Ta$_{2}$W$_{3}$MoN$_{6}$ in P3m1, neutral Ta-on-Mo antisite defect, 48-atom supercell, referenced to the pure elements by r2SCAN+SOC (remark: doubtful: it includes the strain energy of another functional's geometry) => defect formation energy -1.35 eV
BaMnZnF$_{6}$ in P312, neutral Xe in an interstitial position, 27-atom supercell, referenced to the pure elements by WC (remark: doubtful: it includes the strain energy of another functional's geometry) => defect formation energy 2.21 eV
AuGeP$_{2}$ in I$\bar{4}$2d, neutral P-site vacancy, 32-atom supercell, referenced to the pure elements by DFT (PBEsol) => defect formation energy 1.32 eV
ThAsS in P4/nmm, neutral As-site vacancy, 24-atom supercell, referenced to the pure elements by DFT (r2SCAN) (remark: doubtful) => defect formation energy 1.43 eV
Ti$_{4}$GaC$_{2}$ in Cmcm, neutral Ga-on-C antisite defect, 42-atom supercell, referenced to the pure elements by r2SCAN+SOC (remark: doubtful: it includes the strain energy of another functional's geometry) => defect formation energy 3.95 eV
NaNpCO$_{5}$ in Pmn2$_{1}$, neutral O-site vacancy (site 3 of 4), 32-atom supercell, referenced to the pure elements by DFT (r2SCAN) (remark: doubtful: it includes the strain energy of another functional's geometry) => defect formation energy 5.06 eV
CuIn in P6$_{3}$/mmc, neutral B in an interstitial position, Cu-rich environment, 24 atoms per supercell by optB88-vdW (remark: doubtful: it includes the strain energy of another functional's geometry) => defect formation energy 1.46 eV
CrAl in Pnma, neutral Al-on-Cr antisite defect (next to 10 Al and 4 Cr), Al-rich environment, 32 atoms per supercell by DFT (PBEsol) (remark: doubtful) => defect formation energy 0.62 eV
BiIn$_{3}$Te$_{6}$, neutral Te-site vacancy (site 4 of 6) in a sheet, 40-atom supercell, referenced to the pure elements by PET-MAD-S 1.6 (machine-learned potential) => defect formation energy 1.30 eV
IrAgCu$_{2}$Al$_{4}$ in P3m1, neutral Al-on-Ir antisite defect, 32-atom supercell, referenced to the pure elements by hybrid DFT (HSE06) (remark: doubtful: it includes the strain energy of another functional's geometry) => defect formation energy 3.59 eV
FeRh$_{4}$AuGa$_{2}$ in P4/mmm, neutral Au-site vacancy, 32-atom supercell, referenced to the pure elements by r2SCAN-L (remark: doubtful: it includes the strain energy of another functional's geometry) => defect formation energy 0.66 eV
LaMnNP in P4/nmm, neutral P-site vacancy, 32-atom supercell, referenced to the pure elements by hybrid DFT (HSE06) (remark: doubtful: it includes the strain energy of another functional's geometry) => defect formation energy 4.47 eV
CaMg$_{6}$Y$_{2}$ in P$\bar{3}$1m, neutral Mg self-interstitial, 54-atom supercell, referenced to the pure elements by DFT (PBEsol) => defect formation energy 0.70 eV
Nb12Pd3In in Pmmm, neutral Nb vacancy (site 5 of 5), 32-atom cell, from the pure elements by PET-OMat-S (machine-learned potential) => defect formation energy 2.33 eV
CaRuPb$_{2}$O$_{6}$ in P2$_{1}$/c, neutral O-site vacancy (site 1 of 3), 40-atom supercell, referenced to the pure elements by N12 (remark: doubtful: it includes the strain energy of another functional's geometry) => defect formation energy 2.36 eV
CdSn$_{2}$S$_{3}$ in Imm2, neutral S-site vacancy (4-fold site), 30-atom supercell, referenced to the pure elements by DFT (r2SCAN) (remark: doubtful: it includes the strain energy of another functional's geometry) => defect formation energy 2.35 eV
AuBiAs in P2$_{1}$3, neutral Bi self-interstitial, 24-atom supercell, referenced to the pure elements by PET-OMAD-S (machine-learned potential) => defect formation energy 2.59 eV
BaPbTi$_{2}$O$_{6}$ in Amm2, neutral Ti-site vacancy, 30-atom supercell, referenced to the pure elements by hybrid DFT (HSE06) (remark: doubtful: it includes the strain energy of another functional's geometry) => defect formation energy 13.95 eV
rock-salt TaC, neutral C-site vacancy, C-rich environment, 32 atoms per supercell by DFT (r2SCAN) (remark: doubtful) => defect formation energy 0.83 eV
Pd$_{4}$Ge in Cmmm, neutral Pd-on-Ge antisite defect, Ge-rich environment, 30 atoms per supercell by DFT (r2SCAN) => defect formation energy 3.44 eV
Sc$_{4}$TiN$_{5}$ in I4/mmm, neutral Ti-site vacancy, 50-atom supercell, referenced to the pure elements by hybrid DFT (HSE06) (remark: doubtful: it includes the strain energy of another functional's geometry) => defect formation energy 4.05 eV
trigonal S2 Se2 V1 W1 in P3m1, neutral sulfur vacancy (Vac$_{S}$) (site 3 of 4), 36-atom cell, from the pure elements by HSE06+D3(BJ) (remark: doubtful: it includes the strain energy of another functional's geometry) => defect formation energy 2.38 eV
ScNi$_{6}$P$_{4}$ in P$\bar{6}$m2, neutral C in an interstitial position, 33-atom supercell, referenced to the pure elements by DFT (LDA) (remark: doubtful: it includes the strain energy of another functional's geometry) => defect formation energy 2.15 eV
SnGe13 in Imm2, neutral Ge vacancy (site 2 of 7), 28-atom cell, Ge-rich by DFT (r2SCAN) => defect formation energy 2.01 eV